{"compound": "NH₂/H-terminated AlN(101̄0) (one NH₂ on each surface Al, one H on each surface N)", "system": "band of the scissor of NH2 bonded to Al and Hf (one mode per cell) at the reacting site after the step N-H* + Hf(NMe2)4 → N-Hf(NMe2)3* + HNMe2, A_cell = 0.9 nm²", "method": "rev-vdW-DF2", "remark": "the product may have lower forms", "vibrational frequency in the harmonic approximation [cm^-1]": 1540}
{"compound": "underdense amorphous InGaZnO₄ of density 5.24 g/cm³", "system": "Zn atom (bonded to 4 O; 3.72 Å from the defect) at interstitial H (charge -1; as a hydroxyl; nearest metals Zn at 2.4 Å, Ga at 2.6 Å, In at 2.6 Å, In at 2.7 Å and Ga at 2.9 Å)", "method": "r²SCAN", "remark": "such values missed their lab check; a learned potential made the glass; metals trap two of the electrons, and in HSE06 such forms are almost never as stable as charge +1", "⁶⁷Zn quadrupolar coupling constant C_Q [MHz]": 25.3, "η (EFG)": 0.29}
{"compound": "Hf₀.₅Zr₀.₅O₂ with the monoclinic P21/c structure, Bi acceptors on 18.8% of the cation sublattice, O-site vacancies (4.69%) providing charge compensation", "system": "zero stress, one Hf₁₃Zr₁₃Bi₆O₆₁ special quasirandom structure (SQS)", "method": "r2SCAN+rVV10", "average QTAIM atomic charge of Bi [e]": 1.97, "average QTAIM atomic charge of Hf [e]": 2.72, "average QTAIM atomic charge of Zr [e]": 2.67, "average QTAIM atomic charge of O [e]": -1.34}
{"compound": "MoONCl adsorbed on the Mo/N-terminated (001) surface of β-Mo₂N", "method": "rev-vdW-DF2", "d_min(Mo_ads-Mo_surf) [Å]": 2.54, "nearest-neighbour N_ads–Mo_surf distance [Å]": 2.07, "nearest-neighbour O_ads–Mo_surf distance [Å]": 2.03, "Mo–Cl bond length in the adsorbate [Å]": 2.30, "Mo–N bond length in the adsorbate [Å]": 1.83, "Mo–O bond length in the adsorbate [Å]": 1.83}
{"compound": "heavily tin-doped Si₃Ge (P-4m2) with 4.17% silicon-site substitution (1.5×10²¹ cm⁻³)", "system": "ordered alloy, periodic array of neutral dopants, site beside 2 Si and 2 Ge, at the undoped r2SCAN lattice, site symmetry mm2, no spin-orbit coupling", "method": "r²SCAN", "remark": "not checked against measurements; another form is close in energy, and other methods may prefer it", "energy of the conduction valley at 0.33 of the way from Γ to Z relative to the band edge (undoped host) [eV]": 0.189, "change on doping in the energy of the conduction valley at 0.33 of the way from Γ to Z relative to the band edge [eV]": 0.005}
{"compound": "HBr* on rutile SnO₂(110) fluorinated with 4.7 on-top and 4.7 bridging F per nm²", "system": "adsorbed as the whole molecule, 0.78 per square nanometre", "method": "r2SCAN+rVV10", "remark": "not checked against measurements; depends on the slab's thickness", "Ead (negative values indicate attraction to the surface) [eV]": -0.34}
{"compound": "CH₄/Mo(110), clean surface", "system": "adsorbed as the whole molecule, 0.89 per square nanometre", "method": "vdW-DF2", "remark": "the same calculation in r2SCAN+rVV10 missed its lab check", "Ead (negative values indicate attraction to the surface) [eV]": -0.11}
{"compound": "gas-phase ion-pair formation e⁻ + AlMe3(OMe2) → AlMe3⁻ + Me2O⁺ + e⁻", "method": "r2SCAN-D4//ωB97X-D3(BJ)", "remark": "not checked against measurements", "thermochemical onset at 0 K [eV]": 10.24}
{"compound": "Cu_ad on Al/Cu-terminated C2/m-CuAl(201̄)", "system": "ideal cut, cell with β = 125°", "method": "RPBE + transition-state theory with r2SCAN vibrations", "remark": "the same calculation in r2SCAN missed its lab check on pure metals' adatoms; a lower path may exist; a lower form of the defect may exist; another, rearranged cut of this plane is lower; this ideal face wouldn't be stable in equilibrium", "log10 D_defect (cm²/s) at 300 °C, ⊥ [01̄0]": -12.1}
{"compound": "Ce-doped polar orthorhombic ZrO₂ (Pca2₁) with Ce on 6.25% of cation sites", "system": "(001) thin film, in-plane biaxial strain -1%, one Zr₃₀Ce₂O₆₄ quasirandom supercell, homogeneous ferroelectric switching with the path passing through the tetragonal polymorph", "method": "LDA", "remark": "the same calculation in r2SCAN+rVV10 missed its lab check; real films switch at far lower fields", "theoretical intrinsic coercivity from the steepest slope of the polarization-reversal path, forward [MV/cm]": 8.3, "theoretical intrinsic coercivity from the steepest slope of the polarization-reversal path, backward [MV/cm]": 7.7}
{"compound": "α-quartz SiO2", "space_group": "P3221", "system": "C on O's site next to C on Si's site, charge 0, atom: Si with 3 O at 1.62 to 1.64 Å and 1 C at 1.88 Å, 1.3 Å from the defect", "method": "r²SCAN", "Si Bader charge q (ground state) [e]": 3.13, "change in Si Bader charge relative to the perfect crystal [e]": -0.10}
{"compound": "cleavage of hydrogen from surface-bound CH₃CHC, with CH₂CHC and H both staying adsorbed, on Mo₃Si(110) terminated by silicon", "method": "r2SCAN+rVV10//rev-vdW-DF2", "remark": "the same calculation in rev-vdW-DF2 missed its lab check", "energy barrier for the surface reaction from the adsorbed initial state [eV]": 1.14}